Calculations on a (100) slab of Hf1 Ru1 Te4 in Pnma with r2SCAN+rVV10 yield an ionization potential of 5.08 eV.
Calculations on Cu1 K1 Pt1 S3 in C2/m with r2SCAN yield a volume per atom of 21.2 A^3/atom.
With r2SCAN, we obtain for Bi1 Sb1 Y2 in P4/mmm a net spin moment of 0.00 Bohr magnetons per atom.
Calculations on Hg1 In2 S2 Se2 in F-43m with r2SCAN yield an electronic contribution to the dielectric constant from r2SCAN of 9.07.
With the study of doping limits (r2SCAN, against HSE06's band edges), we obtain for Al2 C35 O1 Si34 in Pmm2 a p-type doping limit above the VBM of 0.67 eV, an EC − EF at the n-type doping limit of 0.58 eV and a lower of the n-type and p-type doping limits of 0.58 eV.
With r2SCAN, we obtain for O12 Sc5 Tl3 in R3 an enthalpy of formation of -2.67 eV/atom.
Calculations on Be1 Br2 Cl2 Hg2 in C2 with HSE06 yield a calculated smallest direct gap of 3.82 eV and a calculated band gap in the presence of spin-orbit coupling of 3.72 eV.
Calculations on SrSc4InON2 in Cmcm with r2SCAN yield an enthalpy of formation of -1.81 eV/atom.
With r2SCAN, we obtain for Ga2 N4 Nb5 in P-6m2 an enthalpy of formation of -1.00 eV/atom.
Calculations on Na3 O1 Sb1 in P-1 (start: r²SCAN) with GW (G0W0@r2SCAN) yield a calculated VBM–CBM gap of 1.54 eV.
Calculations on N3 Zr4 in C2/m with r2SCAN yield a ρ of 6.97 g/cm³, an energy relative to the most stable decomposition products of 1 meV atom⁻¹, a cohesion energy of 7.01 eV/atom and a D(EF) of 0.36 per eV per atom.
Calculations on Al1 Na1 S1 Se2 Si1 Te1 in P1 with r2SCAN+rVV10 yield a shear elastic modulus of 12 GPa and an elastic modulus of 31 GPa.